First-principles data

We ran HSE06 hybrid DFT on V_O with 2 added H near the a-Al2O3/a-InGaZnO4 interface (1.5 Å from interface 1 on the amorphous InGaZnO4 side) (remark: one site in one model; a nearby site is lower; a lower state of another sort isn't counted; a lower structure may be missing; the passivant doesn't stay bonded at the defect; includes a wider rearrangement of the stack; not checked against measurements) and found that its total binding energy with respect to 2 isolated H atoms (positive = stable), Fermi level at the a-InGaZnO4 valence band edge is 10.81 eV and its EB (positive = exothermic binding) from 2 atomic H, midgap EF in a-InGaZnO4 is 8.18 eV. When an O vacancy with added 2 H near the interface of amorphous Al2O3 on amorphous InGa3Zn2O8 (0.4 Å into the amorphous Al2O3 from interface 2) is calculated with r2SCAN meta-GGA (remark: one site in one model; not checked against measurements), the total detachment energy of 2 H to free atoms at unchanged charge state +1 is 3.67 eV. We ran HSE06 hybrid DFT on V_O with 2 added H near the a-SiO2/a-InGaZnO4 interface (1.6 Å from interface 1 on the amorphous SiO2 side) (remark: one site in one model; includes a wider rearrangement of the stack; its depth differs with its charge; not checked against measurements) and found that its total detachment energy of 2 H to free atoms at unchanged charge state +2 is 5.75 eV and its Eb relative to 2 free H atoms (positive if bound), EF at the CBM of a-InGaZnO4 is 5.75 eV. We ran HSE06 hybrid DFT on V_O with 2 added H near the a-Al2O3/a-InGaZn4O7 interface (1.0 Å from interface 1 on the amorphous InGaZn4O7 side) (remark: one site in one model; not checked against measurements) and found that its total detachment energy of 2 H to free atoms at unchanged charge state +1 is 3.35 eV and its total detachment energy of 2 H to free atoms at unchanged charge state 0 is 4.17 eV.